DFT results

Compound & Symmetry & Case & Theory & Remark & Result \\
\hline
CN-covered Si-terminated tetragonal MoSi2(112) & - & in-plane cell area 1.24 nm² & rev-vdW-DF2 & not checked against measurements; the surface itself rearranges; at best metastable in rev-vdW-DF2; may be far too high, as forms that rebuild the surface were set aside & mean formation energy per adsorbate (14.5 per nm², against CH4(g), NH3(g) and H2(g)) 2.85 eV \\
trimethyl(pyrrolidino)silane adsorbed on amorphous SiO2 with 4.1 OH per nm² & - & intact molecule, surface coverage 0.69 nm^-2 & rev-vdW-DF2//r2SCAN+rVV10 & the same calculation in r2SCAN+rVV10 missed its lab check; one small patch, and a learned potential made the glass; the surface is metastable, as it has a lower form; at best metastable, as a reacted form is lower in r2SCAN+rVV10 & adsorption energy (negative if bound) -1.12 eV \\
non-crystalline In2O3 & - & 17 non-hydroxyl O atoms (those within 4 Å of the defect) at an O vacancy holding two H (charge +2; as one H on metal and a hydroxyl; the missing O was bonded to 4 In; nearest metals In at 1.9 Å, In at 2.2 Å, In at 2.3 Å, In at 2.5 Å and In at 3.7 Å) & r²SCAN & not checked against measurements; a learned potential made the glass; without the cell's charged background, about 0.2 eV higher per unit of positive charge & mean initial-state O 1s binding-energy shift (relative to the same atoms without the defect) 0.16 eV \\
the aqueous conversion of [TiF2(OH)3(H2O)]⁻ (distorted octahedral, singlet) to [TiOF2(OH)]⁻ (tetrahedral, singlet) & - & balanced by liquid water & LC-ωPBE-D3(BJ)/SMD//B3LYP-D4 with no outer waters & not checked against measurements & standard Gibbs energy change at 25 °C -28.9 kJ/mol \\
hydroxylated m-HfO2(-111) slab with 2.3 singly coordinated and 2.3 bridge-bonded OH groups per nm² of surface & - & Hf atom (in Br3Hf; bonded to 3 Br, and to 3 O of the surface) of reacted HfBr4 (split into Br3Hf (on Hf and O) and Br (on Hf)), adsorbed at an areal density of 0.76/nm² & PBEsol ΔSCF on r2SCAN+rVV10 geometries & not checked against measurements; other products may be lower; less sure for a transition metal in a compound & core-level Hf 4f7/2 binding-energy shift (relative to Hf bonded to 4 Br in gaseous HfBr4) -1.75 eV \\
the gas-phase dissociation SiHBrI2⁻ → SiBrI2 + H⁻ & - & - & ωB97M-V//ωB97X-D3(BJ) & not checked against measurements & dissociation energy at 0 K 4.21 eV \\
CoCl2 (10-14) & - & reaction Co* + 2 Cl* + 2 Hhfac(g) → Co vacancy + Co(hfac)2(g) + 2 HCl(g) at a top Co atom (originally bonded to 5 Cl), surface area of 1.49 nm² per cell & ωB97M-V//r2SCAN+rVV10 & r2SCAN+rVV10 missed its lab check on which materials etch; another spin state is close in energy & overall reaction energy per atom removed 2.37 eV \\
C & Fd-3m & Ge on C's site next to a vacancy of C, net spin 1 μB at charge +1 and 2 μB at charge 0 & HISS + one-dimensional multiphonon theory with HSE06 coupling & from an extrapolated curve; other routes probably dominate; such values missed their lab check badly, and real capture can be far faster & direct multiphonon capture cross-section at 300 K (hole capture at charge 0) 3.1e-16 cm² \\
gas-phase reaction TiCp(NMe2)3 + HF → TiF(NMe2)3 + CpH & - & - & ωB97M(2)//PBE0-D3(BJ) & not checked against measurements; the barrier from the reactants' complex may be much higher & activation enthalpy at 298 K (one step, from separated reactants) 53.2 kJ/mol \\
amorphous In-Ga-Zn oxide (In:Ga:Zn = 4:1:1) & - & O atom (bonded to 2 In and 1 Ga; 2.82 Å from the defect) at interstitial H (charge -1; as H on metal; nearest metals In at 1.9 Å, In at 2.1 Å, In at 2.9 Å, In at 3.0 Å and Zn at 3.4 Å) & r²SCAN & not checked against measurements; a learned potential made the glass; usually not the lowest form at this charge; without the cell's charged background, about 0.2 eV higher per unit of positive charge; with the core hole its sign may differ & initial-state O 1s binding-energy shift (relative to its element's mean in the defect-free film) 0.07 eV; initial-state O 1s binding-energy shift (relative to the same atom without the defect) -0.24 eV \\
(Ga, F)-codoped ZrO2 in the antipolar Pbca structure (6.25% cation and 3.12% anion substitution, respectively) & - & stress-free, Zr30Ga2O62F2 SQS supercell, one configuration & HSE06 on r2SCAN+rVV10 geometries & not checked against measurements & highest filled level relative to the polar Pca21 phase's (aligned at the anions) 0.03 eV; lowest empty level relative to the polar Pca21 phase's (aligned at the anions) -0.26 eV \\
TiN(001)–amorphous HfO2–TiN(001) junction & - & added O atom (bonded to 4 Ti at 1.89 to 1.90 Å; 3.2 Å into the electrode from the electrode's outer plane) at interstitial O (3.2 Å into the electrode from the electrode's outer plane) in a stack & r2SCAN ΔSCF & atoms' shifts narrowly missed their lab check; one small model of the interface; the stack has a lower, rebuilt form & core-level O 1s binding energy (from the Fermi level, calibrated to one measured line) 530.49 eV \\
amorphous oxide with a metal composition of In:Ga:Zn = 10:1:1 & - & O atom (bonded to 3 In and 1 Ga; 3.84 Å from the defect) at interstitial H (charge -1; as a hydroxyl; nearest metals In at 2.6 Å, In at 2.6 Å, In at 2.6 Å, In at 2.7 Å and In at 3.4 Å) & HSE06 on r2SCAN geometries & such values missed their lab check; a learned potential made the glass; it may ionize in a larger cell; metals trap two of the electrons, and in HSE06 such forms are almost never as stable as charge +1 & quadrupole coupling C_Q of ¹⁷O 2.46 MHz \\
CHNH2(ads) → NH2(ads) + CH(ads) on RuAl(100) with Al termination & - & - & RPBE//rev-vdW-DF2 & - & activation barrier from the adsorbed reactant 0.62 eV \\
F on O's site in amorphous InGaZnO4 of low density (5.53 g/cm³) & - & at an O site originally bonded to In at 2.13 Å, In at 2.16 Å, In at 2.22 Å, In at 2.34 Å & HSE06 (relaxed in HSE06) & a learned potential made the glass; not checked against measurements; one site in one model & reaction energy of filling the O vacancy (negative if favourable) (from ½F2, charge 0 when empty and +1 when filled, Fermi level at the conduction band minimum) -3.99 eV; reaction energy of filling the O vacancy (negative if favourable) (from ½F2, charge +2 when empty and +1 when filled, Fermi level at the conduction band minimum) -5.29 eV \\
BN* on Mo(321) & - & - & RPBE//rev-vdW-DF2 & the same calculation in rev-vdW-DF2 missed its lab check & formation energy (against BH3(g), NH3(g) and H2(g)) -2.16 eV \\
hydrogenated a-SiCN containing 39 atom % H (Si36N22C28H54 supercell) & - & reaction Si-C + HF → Si-F + H-C of one molecule with one Si-C bond, attack at Si with 1 N and 3 C nearest neighbors, breaking a typical 1.91 Å bond to C, which has 4 Si neighbors and bond angles of 99°, 102° and 108° with that bond & r2SCAN+rVV10 & this method missed its lab check on reaction energies; the glass is a bond-switching model & reaction energy (from the free gas and the empty glass, negative if favourable) -0.57 eV \\
iPrOH adsorbed on bare θ-TaN(0001), ending in Ta & - & coverage 1.12 per nm², intact & r2SCAN+rVV10 & this method missed its lab check; the surface is metastable, as it has a lower form; at best metastable, as a reacted form is lower in r2SCAN+rVV10 & adsorption energy (negative if bound) -1.30 eV \\
dissociative ionization of gas-phase RuH2 by electron impact to give RuH⁺ + H + 2e⁻ & - & - & ωB97M-V//ωB97X-D3(BJ) & not checked against measurements; a ground state's spin is unsure & thermochemical threshold energy at 0 K 10.85 eV \\
amorphous Al2O3 with 7.2 OH/nm² & - & bis(cyclopentadienyl)ruthenium adsorbed, A = 1.11 nm² per cell & transition-state theory on rev-vdW-DF2//r2SCAN+rVV10 & not checked against measurements; one patch of a glass that a learned potential made; the slab has a lower form & Arrhenius activation energy of molecular desorption (250 °C) 0.66 eV; log10 of the rate constant of molecular desorption in s⁻¹ (150 °C) 8.5; log10 of the rate constant of molecular desorption in s⁻¹ (250 °C) 10.0; log10 of the rate constant of molecular desorption in s⁻¹ (350 °C) 11.0; log10 of the rate constant of molecular desorption in s⁻¹ (450 °C) 11.7 \\
gaseous triethylamine (NEt3) & - & N atom (bonded to 3 C), isolated-molecule calculation & r2SCAN ΔSCF on r2SCAN+rVV10 geometries & - & core-level N 1s binding energy (from the vacuum level, calibrated to one measured line) 404.17 eV; core-level N 1s binding-energy shift (relative to N bonded to 3 H in gaseous NH3) -1.35 eV; initial-state part of the N 1s shift (relative to N bonded to 3 H in gaseous NH3) 0.27 eV; final-state (screening) part of the N 1s shift (relative to N bonded to 3 H in gaseous NH3) -1.62 eV \\
amorphous Si2N2O with 1.7 NH2, 3.4 OH and 3.4 NH per nm² & - & reaction N-H* + Si3H8 → N-SiH2(SiH3)* + SiH4, 1.18 nm² cell, gas at 10 Pa & transition-state theory on ωB97M-V//r2SCAN+rVV10 & r2SCAN+rVV10 missed its lab check on sticking probabilities; its edge-sharing tetrahedra may be unusually reactive; one patch of a glass that a learned potential made; the slab has a lower form; with estimated vibrations & log10 of the net rate per site in s⁻¹, ignoring competing reactions (150 °C) -14.7; log10 of the net rate per site in s⁻¹, ignoring competing reactions (250 °C) -12.2; log10 of the net rate per site in s⁻¹, ignoring competing reactions (350 °C) -10.4; log10 of the net rate per site in s⁻¹, ignoring competing reactions (450 °C) -9.1 \\
(110)-oriented NiAl with a clean surface & - & etch step HBr(g) → Br (on 1 Al and 2 Ni) + H (on 1 Al and 1 Ni) (HBr breaking its H-Br bond), surface area of 0.92 nm² per cell & RPBE//r2SCAN+rVV10 & not checked against measurements & adsorption energy before reaction (negative if bound) 0.01 eV; reaction energy (from the separated reactants to the product) -0.75 eV \\
gas-phase dissociation Zn(OH)(acac)⁻ → Zn(OH) + acac⁻ & - & acac: acetylacetonato & ωB97M-V//ωB97X-D3(BJ) & not checked against measurements & dissociation energy at 0 K 1.71 eV \\